Simulation summary

According to HSE06, the (001) facet of monoclinic Bi2CaO4 in C2/m (6.1 Å thick film) has an EA of 2.79 eV. According to r²SCAN, TaTi3Mo5 in Cm has a near-Fermi-level density of states (DOS, window half-width ≈ 0.4 eV) of 1.049 states/eV per atom and an energy relative to the composition-weighted average of Ti4Mo5 and Ta4Mo5 in their Fmmm forms of 2.644 meV/atom. At the r²SCAN+rVV10 level, a neutral Se vacancy (site 4 of 4) in orthorhombic VMoW2Se8 in Pmm2 (24 atoms per supercell) (remark: doubtful: the cells may be in different spin or electronic states, so their differences needn't come from the stated change) shows a near-Fermi-level density of states (DOS, window half-width ≈ 0.4 eV) of 0.220 states/eV per atom. According to HSE06, a neutral O vacancy (site 2 of 4) in monoclinic WNiLaNaO6 in P2_1/m (40-atom supercell, referenced to the pure elements) (remark: doubtful: it includes the strain energy of another functional's geometry) has a formation energy of 5.68 eV. At the GGA-PBEsol level, Zr substituting for Hg in Cu2HgSiS4 in Pmn21 (1 in 4) shows a theoretical widest band gap in the vicinity of the Fermi level of 0.313 eV and a theoretical highest occupied to lowest unoccupied eigenvalue gap of 0.313 eV. According to r²SCAN, Fe2NiW in P4/mmm (remark: doubtful: the cells may be in different spin or electronic states, so their differences needn't come from the stated change) has a spin polarisation near the Fermi level of -9.91 % and an orbital part of the moment on the most strongly magnetic element of 0.043 μ_B. According to LDA, the (010) facet of orthorhombic Zn5Ir6Ge in Cmmm (19.1 Å thick film) has a work function φ of 5.00 eV. According to r²SCAN, cubic InCo2Mn in Fm-3m has a total magnetic moment per atom of 1.48 μB per atom.